Calculated properties

Calculations on the v_Na defect in tetragonal KNaLaNbO5 (#129) with r2SCAN with HSE06 band edges yield a triple donor level (3+/2+) above Ev of 0.67 eV and a triple donor level (3+/2+) below Ec of 4.40 eV. With r2SCAN+rVV10, we obtain for amorphous Sb22Te65Se13 a formation energy of 0.025 eV per atom. Calculations on Sm on Hf's site in Hf3SiO8 (I-42m) (site 2a at 0 0 0, in the growth that favours it most) with r2SCAN with HSE06 band edges yield a formation energy with the Fermi level at midgap of -0.43 eV. With r2SCAN with HSE06 band edges, we obtain for the Ba_La defect in CaFe2O4-type BaLa2O4 (Wyckoff position 4c at (0.08, 0.25, 0.39), growth conditions giving the defect its lowest formation energy) a ΔEf(q = 0) with the Fermi energy at the VBM of 1.12 eV and a ΔEf(q = -1) with the Fermi energy at the VBM of 1.92 eV. Calculations on Pd7AuAs2 (I4/mmm) with r2SCAN yield a zz component of the Au electric-field-gradient tensor in its principal axis system of 1.95 ×10²¹ V/m², an EFG asymmetry (Au) of 0.00, a magnitude of the Au quadrupole coupling constant of 25.8 MHz and a highest ν_NQR(Au) of 12.9 MHz. Calculations on orthorhombic AlPS4 (aluminium thiophosphate) (#16) with r2SCAN+rVV10 and r2SCAN yield a polaron-renormalized hole effective mass of 2.4 m0. Calculations on triclinic AgCo2F12 (#2) with r2SCAN+U+rVV10 shifted to the HSE06 gap yield a 589 nm absorption coefficient due to k-conserving transitions of 33 per μm. Calculations on chalcopyrite copper indium disulfide (#122) (geometry optimized with r2SCAN) with G0W0 and the Wannier-Mott model, for the lowest exciton, which may be dark or indirect (remark: with the binding by the Wannier–Mott model) yield a computed optical gap of 0.99 eV. As measured, it has a band gap of 1.5 eV (chalcopyrite, 298 K). Calculations on hexagonal Ca3PtIn5 (#189) with r2SCAN yield a zz component of the Pt electric-field-gradient tensor in its principal axis system of 14.5 ×10²¹ V/m² and an EFG asymmetry (Pt) of 0.00. With HSE06 with spin–orbit coupling, we obtain for mobile electrons in monoclinic Ba3Ca2Si2N6 (#15) a Seebeck coefficient α for a doping density of 1e+21/cm³ at 600 K of -45 uV/K. With G0W0 from r2SCAN, we obtain for orthorhombic Cu2CdSiS4 (#31) (geometry optimized with r2SCAN) a computed Eg (direct) of 2.35 eV. In experiments on it, the band gap is 2.45 eV (orthorhombic). With r2SCAN, we obtain for NbPd2Au2 (C2/m) a zz component of the Au electric-field-gradient tensor in its principal axis system of -6.02 ×10²¹ V/m², an EFG asymmetry (Au) of 0.80, a magnitude of the Au quadrupole coupling constant of 79.6 MHz and a highest ν_NQR(Au) of 43.8 MHz.